First-principles data

HSEsol run on TeSe (space group P212121), (010) surface, 16.4 Å film (remark: doubtful: this k-mesh is coarse for a metal) finished: work function φ = 5.1 eV
PBEsol+DMFT run on trigonal CoBr2 (cobalt bromide) (space group P-3m1) finished: max. long-lived d moment (PM state) = 2.887 μ_B, maximum equal-time d-shell moment = 2.908 μ_B
PBEsol run on Ba2NiP (space group R3m) finished: softest optical mode frequency at q = 0 (negative if unstable) = 62.61 cm-1
r2SCAN run on rhombohedral SrAuAl4Ge2 (strontium gold aluminum germanide) (space group R-3m), neutral V_Sr, supercell of 32 atoms finished: avg. 1NN radial relaxation around the defect (+ outward, − inward) = -0.004 angstrom, maximum host-atom displacement = 0.032 angstrom
LDA run on triclinic intermetallic Ba2CoNiGa4 (space group P-1) finished: near-Fermi-level density of states (DOS, window half-width ≈ 0.4 eV) = 0.691 states/eV per atom
r2SCAN run on Mg5Sc3 (space group I4/mmm), (100) surface, 7.5 Å film finished: near-Fermi-level density of states (DOS, window half-width ≈ 0.2 eV) = 1.102 states/eV per atom
r²SCAN+SOC run on tetragonal Sc6C2Bi3 (space group I4/mmm), (101) facet, 4.3 Å slab finished: near-Fermi-level density of states (DOS, window half-width ≈ 0.2 eV) = 0.860 states/eV per atom
PBEsol run on tetragonal ordered Hg0.5Zn0.5Se (space group I-42d), (110) facet, 10.4 Å slab finished: conduction band minimum below the vacuum level = 4.5 eV
PBEsol run on monoclinic In7As5Sb2 (space group Cm), Ge_As (site 1 of 5), sublattice concentration 1/15 finished: ΔE_sub = 1.0 eV
optB86b-vdW run on HfTi3Cr2Si4 (space group Amm2) (remark: doubtful: it includes the strain energy of another functional's geometry) finished: enthalpy of formation = -0.6 eV/atom
PBEsol+D3 run on rhombohedral BiSbSeTe2 (space group R-3m), two-dimensional structure, thickness of 3 layers (remark: doubtful) finished: conduction band minimum below the vacuum level = 4.6 eV
PBEsol run on ordered W0.5Mo0.5Se0.5Te1.5, Bi_Te (site 1 of 3) in a sheet, sublattice concentration 1/18 finished: calculated max. energy gap near E_F = 1.041 eV, calculated HOMO-LUMO energy gap ΔE_HL = 0.000 eV